First-principles data

a (100)-oriented VTi2C3 surface in I4/mmm, No. 139 (9.0 Å thick film) was studied in MACE-MPA-0 (machine-learned potential), where its surface energy per unit area equals 3.17 J/m^2.
a (11-20)-oriented Hf2Te3 surface in R-3, No. 148 (10.3 Å thick film) was studied in r²SCAN+SOC (remark: doubtful: it includes the strain energy of another functional's geometry), where its surface energy per unit area equals 0.58 J/m^2.
a (110)-oriented Tl2MgCl4 surface in C2/m, No. 12 (10.8 Å thick film) was studied in WC (remark: doubtful: it includes the strain energy of another functional's geometry), where its surface energy per unit area equals 0.16 J/m^2.
a (001)-oriented BiF2Cl surface in Cmcm, No. 63 (14.3 Å thick film) was studied in HSEsol (remark: doubtful: it includes the strain energy of another functional's geometry), where its surface energy per unit area equals 0.29 J/m^2.
a (100)-oriented ReCs2FBr5 surface in I4mm, No. 107 (11.2 Å thick film) was studied in PBEsol (remark: not the ground state), where its surface energy per unit area equals 0.10 J/m^2.
a (010)-oriented AlCuSTe surface in Cc, No. 9 (7.9 Å thick film) was studied in HSE06, where its surface energy per unit area equals 0.41 J/m^2.
Within PET-OMAD-S (machine-learned potential), a (10-10)-oriented Sn7Ti10 surface in P-31m, No. 162 (14.1 Å thick film) is found to have a surface energy per unit area of 1.57 J/m^2.
Within PET-OMat-S (machine-learned potential), a (100)-oriented Cr5V4 surface in I4/mmm, No. 139 (8.6 Å thick film) is found to have a surface energy per unit area of 3.15 J/m^2.
a (100)-oriented Al4Ni2Co surface in C2/m, No. 12 (4.4 Å thick film) was studied in WC (remark: doubtful: it includes the strain energy of another functional's geometry), where its surface energy per unit area equals 1.76 J/m^2.
a (001)-oriented Ni4Fe3 surface in Immm, No. 71 (8.7 Å thick film) was studied in r2SCAN, where its surface energy per unit area equals 2.53 J/m^2.
Within PBEsol, a (100)-oriented Pd2Pt2Ca2P3 surface in I-4m2, No. 119 (8.2 Å thick film) is found to have a surface energy per unit area of 1.38 J/m^2.
Within LDA, a (11-20)-oriented TlMgCsCl6 surface in P312, No. 149 (13.3 Å thick film) (remark: doubtful: it includes the strain energy of another functional's geometry) is found to have a surface energy per unit area of 0.27 J/m^2.